{"compound": "adsorbed SiFCH3 on Si-terminated C54-TiSi2(111)", "method": "rev-vdW-DF2", "minimum adsorbate–surface Si–Ti distance [angstrom]": 2.53, "minimum Si-Si bond length between adsorbate and surface [angstrom]": 2.57, "carbon–hydrogen bond length in the adsorbate [angstrom]": 1.10, "carbon–silicon bond length in the adsorbate [angstrom]": 1.88, "silicon–fluorine bond length in the adsorbate [angstrom]": 1.63}
{"compound": "Cl/Ag(100) with 18.1 Cl atoms nm⁻² adsorbed on the originally clean surface", "system": "1.33 nm^2 surface supercell", "method": "r²SCAN+rVV10", "remark": "a rebuilt layer, which a real surface needn't reach; from a provisional projection", "mean chlorine–silver ICOHP for added chlorine that is 5-fold coordinated by silver and sits over 0.6 Å below at least one of those atoms [eV]": -0.70, "avg. Cl-Ag ICOBI bond order (added Cl bonded to 5 Ag, ≥1 of them over 0.6 Å above it)": 0.11}
{"compound": "F-43m phase of InAs with Se-for-As substitution at 6.25% of the As positions (doping level 1.1×10²¹ cm⁻³)", "system": "non-SOC calculation, ordered array of charge-neutral dopants, undoped r2SCAN+rVV10 cell parameters", "method": "TASK on r²SCAN geometries", "remark": "not checked against measurements", "electron–dopant coupling strength (RMS matrix element × cell volume, Δk = 1.03 Å⁻¹, 1.19 eV from the CB edge) [eV Å³]": 37}
{"compound": "HfO2/SiO2 (Al-doped) on Si(001)", "system": "Al atom (bonded to 4 O at 1.70 to 1.85 Å; 0.6 Å into the amorphous HfO2 from the SiO2/HfO2 interface nearest the channel's upper face) in a stack", "method": "HSE06 ΔSCF", "remark": "atoms' shifts narrowly missed their lab check; one small model of the interface", "XPS binding energy of Al 2p from the silicon valence-band edge, calibrated to a single measured peak [eV]": 75.29}
{"compound": "fluorite calcium fluoride", "system": "Na(i) migration, path: the lowest for long-range travel, charge +1", "method": "GGA-PBEsol", "remark": "not checked against measurements", "lowest eigenvalue of the saddle-point elastic dipole tensor relative to the orientation-averaged ground state (positive for lattice expansion) [eV]": 2.5, "intermediate principal component of the activation elastic dipole, saddle point minus orientation-averaged ground state (positive if it expands the crystal) [eV]": 3.8, "largest eigenvalue of ΔPij = Pij(saddle) − ⟨Pij(ground state)⟩ averaged over orientations (positive for lattice expansion) [eV]": 9.4}
{"compound": "180° domain wall on the (21-30) plane in wurtzite ZnO", "system": "IDB*-type boundary kinked every 2½ cells, advancing by displacement of its kinks, biaxially strained by -1% in the plane normal to the polar axis", "method": "HSE06 on r²SCAN+rVV10 geometries", "remark": "not checked against measurements; small changes of the gap are unreliable", "calculated bandgap (of a single domain, on the supercell's k-mesh) [eV]": 2.52, "calculated bandgap (with the walls, on the supercell's k-mesh) [eV]": 2.53, "VBM shift relative to a single domain [eV]": 0.03, "ΔE_CBM (vs. single domain) [eV]": 0.03}
{"compound": "peracetic acid (PAA) oxidation of the Si–Si bond of the Si model cluster SiH(SiH3)(OH)–SiH3 in aqueous solution", "system": "3 extra explicit H2O, [etchant] = 1 M, multistep oxidation pathway", "method": "ωB97M-V/SMD//B3LYP-D4", "remark": "this method missed its lab check; in ωB97M-V/SMD it lies below a neighboring minimum, so is no barrier from that side", "relative Gibbs free energy of TS1 (Si-O bond forming and 2 H transfers, 25 °C, separated reactants set to zero) [kJ/mol]": 70.4}
{"compound": "SiIN(C(CH3)(NCH(CH3)2))(CH(CH3)2)* → SiN(C(CH3)(NCH(CH3)2))(CH(CH3)2)* + I* on the Ni/Si-terminated NiSi(111) surface", "method": "r²SCAN+rVV10//rev-vdW-DF2", "remark": "not checked against measurements; the surface itself rearranges", "reaction energy relative to isolated adsorbed species, without coadsorbate interactions [eV]": -1.05}
{"compound": "Cu", "space_group": "Fm-3m", "system": "under a constant hydrostatic pressure of 8 GPa, in tension along [111], other stresses relaxed, stress and strain counted from the hydrostatic state", "method": "r²SCAN", "remark": "not checked against measurements; in r2SCAN an instability sets in before the peak", "ideal tensile strength σ_ideal at the first Cauchy stress maximum [GPa]": 31.6, "engineering tensile strain at peak stress [%]": 25}
{"compound": "amorphous In-Zn oxide (In:Zn = 1:3)", "system": "O atom (bonded to 2 In and 2 Zn at 1.92 to 2.18 Å) (the lower in coupling of 2 such), defect-free, quenched sample 1", "method": "LAK on r²SCAN geometries", "remark": "such values missed their lab check; a learned potential made the glass; the sign means little, as η is near 1", "¹⁷O C_Q [MHz]": 0.88}
{"compound": "amorphous In-Ga-Zn oxide (In:Ga:Zn = 3:1:1)", "system": "Zn atom (neighbours O at 1.88, 1.95 and 1.96 Å; H at 1.73 Å; nearest metal Zn at 2.89 Å; 1.73 Å from the defect) at an O vacancy holding one H (charge 0; as H on metal; the missing O was bonded to 3 In; nearest metals In at 1.9 Å, In at 2.1 Å, In at 2.5 Å, Zn at 2.6 Å and In at 3.6 Å)", "method": "LAK on r²SCAN geometries", "remark": "not checked against measurements; a learned potential made the glass; the isotropic part lacks core polarization; this form is never the stable one in HSE06", "isotropic ⁶⁷Zn hyperfine coupling constant [MHz]": 8.7, "principal ⁶⁷Zn hyperfine coupling constant of smallest magnitude [MHz]": 6.4, "principal value of A(⁶⁷Zn) with the second-largest magnitude [MHz]": 7.8, "principal ⁶⁷Zn hyperfine coupling constant of largest magnitude [MHz]": 12.0}
{"compound": "amorphous multicomponent oxide with In, Ga and Zn cations in a mole ratio of 1:2:1", "system": "Zn atom (bonded to 4 O; 3.97 Å from the defect) at an O vacancy holding two H (charge 0; as two H on metals; the missing O was bonded to 1 In, 2 Ga and 1 Zn; nearest metals Ga at 1.8 Å, Ga at 2.1 Å, In at 2.1 Å, Zn at 2.6 Å and Zn at 3.6 Å)", "method": "HSE06 on r²SCAN geometries", "remark": "such values missed their lab check; a learned potential made the glass", "nuclear quadrupole coupling constant C_Q of ⁶⁷Zn [MHz]": 18.1}
{"compound": "SiMe3(NEt2) adsorbed on Ru(0001), with a quarter layer of O in hcp hollows (2×2)", "system": "coverage 0.99 per nm², intact", "method": "r²SCAN+rVV10", "E_def(surface) [eV]": 0.03, "adsorbate preparation energy [eV]": 0.16, "interaction energy (E_int) of the distorted fragments, adsorbate and surface [eV]": -1.54, "nonlocal vdW term of the adsorption energy [eV]": -0.82}
{"compound": "GaMe3 adsorbed on α-cristobalite SiO2(101) with 4.9 Si-CH3 per nm²", "system": "coverage 0.61 per nm², intact", "method": "r²SCAN+rVV10", "closest-contact distance between adsorbate Ga and surface H atoms not bonded to each other [angstrom]": 3.07}
{"compound": "C2H5* → C2H4* + H* on Al/Rh-terminated RhAl(110)", "method": "optB88-vdW//rev-vdW-DF2", "remark": "not checked against measurements", "reaction energy relative to isolated adsorbed species, without coadsorbate interactions [eV]": -0.40}
{"compound": "Zn(C2H5)(hexafluoroacetylacetonate) adsorbed on Ir(111)", "system": "hfac: hexafluoroacetylacetonate", "method": "detailed balance with unit sticking on optB88-vdW//rev-vdW-DF2", "remark": "the same calculation in rev-vdW-DF2 missed its lab check on binding energies; some starts fell apart, so it may be short-lived", "log10 of the thermal desorption rate constant k_des in s⁻¹ at 200 °C": -6.9, "log10 of the thermal desorption rate constant k_des in s⁻¹ at 300 °C": -2.1, "log10 of the thermal desorption rate constant k_des in s⁻¹ at 400 °C": 1.2}
{"compound": "am-InGaZnO4", "system": "O atom (bonded to 2 In, 1 Ga and 1 Zn; 3.81 Å from the defect) at interstitial H (charge -1; as a hydroxyl; nearest metals Ga at 2.3 Å, Ga at 2.4 Å, Ga at 2.7 Å, Zn at 2.7 Å and Zn at 2.7 Å)", "method": "r²SCAN", "remark": "such values missed their lab check; a learned potential made the glass; the structure isn't a minimum in HSE06; it may ionize in a larger cell; metals trap two of the electrons, and in HSE06 such forms are almost never as stable as charge +1; includes a lasting rearrangement of the glass", "¹⁷O C_Q [MHz]": -3.14, "quadrupole asymmetry parameter η": 0.26}
{"compound": "B3 aluminium phosphide", "system": "F substitutional on P (FP), charge-neutral defect, F relaxed from the lattice site to an interstitial-like position next to a vacancy", "method": "HSE06 (partly with r²SCAN force constants) + T-matrix and Boltzmann transport", "remark": "the same calculation in r2SCAN missed its lab check", "critical defect density nc for a 10% loss of lattice thermal conductivity (LTC) at 300 K [per cm³]": 4.6e+18, "critical defect density nc for a 50% loss of lattice thermal conductivity (LTC) at 300 K [per cm³]": 6e+19}
{"compound": "substitutional Mo on the Ni site 4.4 Å below the Ni-terminated δ-Ni2Si(100) surface", "system": "shortest axis b, longest axis c", "method": "r²SCAN+rVV10 on rescaled rev-vdW-DF2 geometries", "remark": "the same calculation in rev-vdW-DF2 missed its lab check on pure metals; the clean slab may be magnetic", "formation energy of substitutional Mo on the Ni site, referenced to solid Mo and ferromagnetic solid Ni [eV]": 1.20}
{"compound": "La,Ta-codoped polar orthorhombic Hf0.5Zr0.5O2 (Pca2₁) with 6.25% La and 6.25% Ta on the cation sites", "system": "fully relaxed Hf14Zr14La2Ta2O64 supercell, one special quasi-random structure", "method": "r²SCAN+rVV10", "mean strain-clamped static permittivity, electronic plus ionic": 24.8, "static dielectric constant for E ∥ a (long axis), clamped cell": 21.5, "ε22(0), electronic plus ionic, at fixed strain": 27.1, "κ along the polar axis c (static, fixed strain)": 25.7}
{"compound": "otherwise adsorbate-free Si(001)-(2×1) capped by one monolayer of Ge", "system": "reaction Cl* + H* → HCl(g) (recombinative desorption) at neighbouring atoms of two dimers in one row (Ge-Cl and Ge-H), periodic surface cell, 2.36 nm²", "method": "rev-vdW-DF2//r²SCAN+rVV10", "remark": "not checked against measurements", "net reaction energy to the desorbed, separated products [eV]": 1.50, "surface reaction energy excluding product desorption [eV]": 1.11, "E_des of the gaseous product [eV]": 0.39}
{"compound": "amorphous In-Ga-Zn oxide (In:Ga:Zn = 2:1:2)", "system": "Zn atom (bonded to 4 O; 3.96 Å from the defect) at an O vacancy holding two H (charge 0; as two H on metals; the missing O was bonded to 1 In, 1 Ga and 2 Zn; nearest metals Zn at 2.0 Å, Zn at 2.0 Å, Ga at 2.5 Å, In at 2.8 Å and Zn at 3.1 Å)", "method": "r²SCAN", "remark": "not checked against measurements; a learned potential made the glass; includes a lasting rearrangement of the glass; with the core hole its sign may differ", "initial-state Zn 1s core-level binding energy shift relative to the Zn average in the defect-free film [eV]": -0.19, "initial-state chemical shift of the Zn 1s XPS binding energy from the same atom's defect-free value [eV]": 0.05}
{"compound": "gaseous SnF4(NMe3)", "system": "name: tetrafluoro(trimethylamine)tin", "method": "binary-encounter-Bethe (BEB) theory on Hartree-Fock orbitals with an ωB97M-V threshold", "remark": "not checked against measurements", "electron-impact ionisation rate coefficient for Maxwellian electrons at kT = 2 eV [m³/s]": 6.4e-17, "electron-impact ionisation rate coefficient for Maxwellian electrons at kT = 3 eV [m³/s]": 8.7e-16, "electron-impact ionisation rate coefficient for Maxwellian electrons at kT = 5 eV [m³/s]": 9.2e-15, "electron-impact ionisation rate coefficient for Maxwellian electrons at kT = 10 eV [m³/s]": 7e-14}
{"compound": "cubic indium(III) arsenide", "space_group": "F-43m", "system": "Mg substitutional on In (MgIn), defect charge -1, concentration 1e20 cm⁻³, carrier-phonon scattering not included", "method": "r²SCAN + T-matrix and Boltzmann transport", "remark": "this method missed its lab check on dopants that give free carriers; the change in the bonds probably reaches beyond the atoms calculated; the host's gap nearly or wholly closes in this functional", "phonon thermal conductivity at 300 K with the defect's mass mismatch but unchanged force constants [W/mK]": 19.3}